First-principles data

[HISS+SOC] Li₉BiSb₂ (space group Immm), (001) surface plane, film thickness 6.9 Å: electron affinity = 3.31 eV
[HSE03] InCl₃, yttrium on the indium site in a sheet, 1/8 substitution: electron affinity = 3.91 eV
[r2SCAN meta-GGA] Ca₂GeP₂ (space group Cmc2₁), (100) surface plane, film thickness 7.6 Å: electron affinity = 2.52 eV
[r2SCAN meta-GGA] GeSe, aluminum on the germanium site in a sheet, dopant: Al, 3.7% (remark: doubtful): electron affinity = 3.44 eV
[r²SCAN+rVV10+SOC] MgCdHgS₃ (space group Imm2), (010) surface plane, film thickness 6.2 Å: electron affinity = 4.04 eV
[HSE06 hybrid DFT] InAlSe2 (space group P-1), (010) surface, 5.0 Å film: electron affinity = 3.43 eV
[HISS] LiCl₂ (space group P1̄), (100) surface plane, film thickness 10.5 Å: electron affinity = 3.60 eV
[DFT-LDA] MoSeTe, two-dimensional (2D) nanosheet: electron affinity = 3.96 eV
[HSE06 hybrid DFT] BaCaCdAsBi (space group Cmc21), (100) surface, 4.6 Å film: electron affinity = 1.88 eV
[r2SCAN meta-GGA] ordered Cd₀.₅Hg₀.₅S (space group Pna2₁), (100) surface plane, film thickness 3.6 Å: electron affinity = 4.02 eV
[DFT (PBEsol)] ordered PbSnS₀.₅Se₁.₅ (space group P4mm), (110) surface plane, film thickness 11.9 Å: electron affinity = 3.58 eV
[DFT-LDA] CaInBr₃, (010)-oriented slab, ≈14-Å-thick layer: electron affinity = 3.23 eV
[MS1] AgBi₂Se₃Cl (space group P2₁/m), (010) surface plane, film thickness 4.1 Å: electron affinity = 3.90 eV
[GAM] K₂LiGaAs₂ (space group Cmce), (110) surface plane, film thickness 4.8 Å: electron affinity = 2.16 eV
[MS-B86bl] ordered CdS₀.₅Se₀.₅ (space group I4̄2d), (110) surface plane, film thickness 8.4 Å: electron affinity = 3.95 eV
[r2SCAN meta-GGA] LiLuSTe (space group P3m1), (112̄0) surface plane, film thickness 6.1 Å: electron affinity = 3.09 eV
[r²SCAN+SOC] Ga₄AlN₂P₃ (space group R3m), (112̄0) surface plane, film thickness 7.2 Å: electron affinity = 4.17 eV
[HSE06 hybrid DFT] RbNa₂Bi (space group Pmmn), (010) surface plane, film thickness 10.8 Å: electron affinity = 2.43 eV
[r2SCAN meta-GGA] VCl₃ (space group R3̄), two-dimensional (2D) nanosheet, layer count 1: electron affinity = 5.98 eV
[HSE06 hybrid DFT] SrZrSe₃ (space group Pnma), (010) surface plane, film thickness 5.9 Å: electron affinity = 4.13 eV
[DFT-LDA] Pb4SnSe4Te (space group Cm), (010) surface, 6.5 Å film: electron affinity = 4.13 eV
[HSE06 hybrid DFT] BiGaO3 (space group P21/c), (001) surface, 3.8 Å film: electron affinity = 2.03 eV
[LAK] FrICl₂ (space group R3̄m), (101̄0) surface plane, film thickness 10.9 Å: electron affinity = 3.36 eV
[r2SCAN meta-GGA] PbSnSTe (space group P2₁/m), (110) surface plane, film thickness 11.0 Å: electron affinity = 3.42 eV
[HSE06 hybrid DFT] CoI₃ (space group R3̄), two-dimensional (2D) nanosheet, layer count 1: electron affinity = 4.17 eV
[rVV10] Sb₂OS₂ (space group Cmc2₁), (100) surface plane, film thickness 5.8 Å (remark: doubtful: the cells may differ in a second way, such as a distortion that only some of them made, so their differences needn't come from the stated change): electron affinity = 4.46 eV
[rMGGAC] Bi₂Se₂Te, sulfur on the selenium site (3-fold site) in a sheet, dopant: S, 25% (remark: doubtful): electron affinity = 4.18 eV
[r2SCAN meta-GGA] Li₂Ba₂SbBi (space group P6̄m2), (112̄0) surface plane, film thickness 9.8 Å: electron affinity = 2.23 eV
[HSE06 hybrid DFT] RhNbO₄ (space group P2/c), (010) surface plane, film thickness 17.1 Å: electron affinity = 5.45 eV
[HSE12] MgGeN₂ (space group P2₁/c), (001) surface plane, film thickness 8.3 Å: electron affinity = 3.23 eV
[DFT (PBEsol)] BiAlO3, (001) film, about 10 Å thick (on the ordered crystal's own axes), with La for the outermost Bi: electron affinity = 2.47 eV
[r2SCAN meta-GGA] ZrTiSnS6, neutral Zr-on-Sn antisite in a sheet, 36-atom cell (remark: doubtful): electron affinity = 5.86 eV